amorphous HfO2 with 6.7 OH per nm², reaction O-H* + Hf(NMe2)4 → O-Hf(NMe2)3* + HNMe2 (Hf(NMe2)4 = tetrakis(dimethylamido)hafnium) at a full inhibitor layer of FC6H4NH2 (bound by FC6H4NH2 + OH* → C6H5NF* + H2O; 3.3 per nm²), 1.19 nm² cell
functional: optB88-vdW//r2SCAN+rVV10
remark: not checked against measurements; a surface atom is drawn up, over an unknown barrier; one patch of a glass that a learned potential made; the inhibitors move aside, over an unknown barrier
reaction energy to the adsorbed products, relative to the separated reactants: -0.67 eV
E(separated products) − E(separated reactants): -0.53 eV